dangling bond on a silicon atom with two Si and one O nearest neighbors, in the vicinity of the HfSiO₄/Si(001) interface, 0.7 Å into the Si from interface 1, the upper (001) face of Si against HfSiO4, total charge 0, reaction: Si• + HF → Si-F + H; LC-ωPBE (remark: one path at one site in one model; not checked against measurements); reaction energy for infinitely separated reactants and products -0.26 eV
amorphous phase of InGaZnO₄ (3 K/ps quench), In atom (bonded to 6 O; to 5 O without the defect; 3.68 Å from the defect) at an O vacancy (charge +2; the missing O was bonded to 3 Ga; nearest metals Ga at 1.6 Å, Ga at 2.1 Å, Ga at 2.7 Å, Ga at 2.7 Å and In at 3.2 Å); HSE06 on r2SCAN geometries (remark: such values missed their lab check, which had only other elements; a learned potential made the glass; includes a lasting rearrangement of the glass); quadrupole coupling constant C_Q of ¹¹⁵In -204 MHz
diffusion of Y along the Rh(111)–α-quartz SiO₂(0001) coincidence boundary, SiO₂ being O-terminated, commensurate 13:4 interface supercell, rotated 13.9°, SiO₂ strained -1.5%/-1.5%; r²SCAN (remark: this method missed its lab check; an idealized interface); sum of migration energy along [1̄01] and any defect formation energy 3.22 eV; sum of migration energy along [12̄1] and any defect formation energy 3.22 eV
CuAl₂ (copper dialuminide) (No. 140), Ca in solid solution, rich limits from the elemental reference phases or the onset of spontaneous vacancy formation, neglecting secondary compound phases; optB86b-vdW on r2SCAN geometries (remark: the same calculation in r2SCAN missed its lab check; this route is in doubt); equilibrium Ea for Al-vacancy-assisted diffusion from the ground-state site, Cu-rich 1.59 eV; equilibrium activation energy Q for diffusion via Al vacancies in the Al-rich limit, measured from its lowest-energy site 1.83 eV
gas-phase ion-pair formation e⁻ + Nb(O)HEt2 → Nb(O)HEt⁻ (rearranged) + C2H5⁺ + e⁻; r2SCAN-D4//ωB97X-D3(BJ) (remark: not checked against measurements); thermodynamic threshold energy at 0 K 10.01 eV
zinc-blende GaAs (F-43m), Zn on Ga's site next to interstitial H, charge 0, C3v symmetry, atom: the defect's H, with 1 As and 1 Zn as neighbours; r²SCAN; ωE (stiffest axis, all other atoms clamped) 2193 cm⁻¹; ν̃_E (intermediate-stiffness axis, all other atoms fixed) 369 cm⁻¹; single-atom vibrational frequency in the softest direction with all other atoms frozen 369 cm⁻¹
decomposition of AlH₂(CH₃)* to AlH₂* + CH₃* on D0₂₃-structured (I4/mmm) ZrAl₃(110) with Al termination; r2SCAN+rVV10//rev-vdW-DF2 (remark: this method puts whole depositions too far uphill); ΔEr (each adsorbed species calculated separately) 0.65 eV
bare Mo(110), band of the C-C stretch of CH3 bonded to C (one mode per cell) at the reacting site before the step Et* + H* → C2H6 (earlier: C2H6 dissociates at a bond to H), 1.1 nm² cell; r2SCAN+rVV10 (remark: not checked against measurements); integrated IR absorption intensity per cell, polarised along the surface normal 0.1 km/mol
argutite (germanium oxide), vanadium-on-Ge substitution, charge -1, spin 1, about D2h symmetry, nucleus: O with 3 Ge at 1.87 to 1.92 Å, 3.94 Å from the atom with the most spin, mean of 8 alike; DD-PBE0 on HSE06 geometries; isotropic hyperfine parameter a for ¹⁷O -0.49 MHz; ¹⁷O dipolar hyperfine coupling T (A∥ = a_iso + 2T) -0.18 MHz; quadrupolar coupling constant χ of oxygen-17 7.96 MHz; Voronoi spin population of the atom 0.001 electrons
otherwise clean InN(101̄0) surface, reaction Ga(C2H5)3(g) + NH2* → NH(Ga(C2H5)2)* + C2H6(g) (exchange with a surface group; the two bonds swap partners) at a surface In atom, next to an H-covered N atom, in-plane cell area 1.61 nm²; rev-vdW-DF2//r2SCAN+rVV10 (remark: not checked against measurements; other bonds change too; the surface rearranged as it relaxed); reaction energy ΔE, separated reactants → separated products 0.08 eV; energy of the adsorbed products relative to the separated reactants, before desorption -0.25 eV; ΔE_des of the gaseous product 0.33 eV
aqueous oxidation of the Si-Si bond of SiH(OSiH3)(SiH3)-SiH3 (a cluster model of silicon's native oxide) by H2SO5, multi-step oxidation pathway, 3 extra explicit waters, 1 mol L⁻¹ pre-associated etchant; LC-ωPBE-D3(BJ)/SMD//B3LYP-D4 (remark: this method missed its lab check); Δ‡G at 25 °C (greatest increase from the reactants or any preceding local minimum) 121.6 kJ/mol; log₁₀(k_TST/s⁻¹) per bond (25 °C, [preassociated etchant] = 1 M) -8.5
germanium-I, Pd at a substitutional site (PdGe), total magnetic moment 1 μB for q = +1 and 0 μB for q = 0; HISS (remark: the spin is unsure; such barriers missed their lab check, and real ones can be far lower); Marcus electron-capture barrier, q = +1 1.35 eV; classical hole capture barrier at charge 0 from the configuration coordinate diagram 0.00 eV; Marcus barrier for hole capture in charge state 0 0.00 eV
tetragonal SrTiO3 (I4/mcm), Ag on Ti's site, charge -1, spin 1, about C1 symmetry, nucleus: Ti with 6 O at 1.88 to 2.04 Å, 3.94 Å from the atom with the most spin; r2SCAN on HSE06 geometries (remark: not checked against measurements; some of the distortion may be the host's own); ⁴⁷Ti quadrupolar coupling constant -19.3 MHz
short-circuited TiN(111)/wz-AlN(0001)/TiN(111) heterostructure with each electrode terminated by its Ti plane, 8 cation planes thick, rock-salt TiN strained to fit the film, abrupt single-domain model, with 1/3 N removed for each outermost cation at its top interface, polarized toward the top interface; RPBE on r2SCAN+rVV10 geometries (remark: not checked against measurements; sensitive to spin; sensitive to spin in the reference capacitor); top-interface CBO shift from the stoichiometric-interface value -0.57 eV
cassiterite (tin(IV) oxide), In–Ga defect pair (InSn–GaSn), charge -1, spin 1/2, about Cs symmetry, nucleus: Ga with 6 O at 1.91 to 2.13 Å, part of the defect, 2.13 Å from the atom with the most spin; HSE06 (remark: the isotropic part lacks core polarization); gallium-69 hyperfine parameter along the principal axis of weakest coupling -35.3 MHz; intermediate-magnitude principal value of the ⁶⁹Ga hyperfine tensor -35.9 MHz; ⁶⁹Ga principal hyperfine coupling constant (largest in magnitude) -36.2 MHz
OH-terminated α-cristobalite SiO₂(101) bearing 4.9 single Si–OH groups per square nanometer, C atom (bonded to H, 2 C and Al; one of 3 alike) of intact adsorbed Al(iPr)3, adsorbate coverage of 0.61 per nm²; r2SCAN ΔSCF on r2SCAN+rVV10 geometries (remark: not checked against measurements); core-level C 1s binding-energy shift (relative to C bonded to H, 2 C and Al in gaseous Al(iPr)3) -0.85 eV; initial-state part of the C 1s shift (relative to C bonded to H, 2 C and Al in gaseous Al(iPr)3) -0.37 eV; final-state (screening) part of the C 1s shift (relative to C bonded to H, 2 C and Al in gaseous Al(iPr)3) -0.48 eV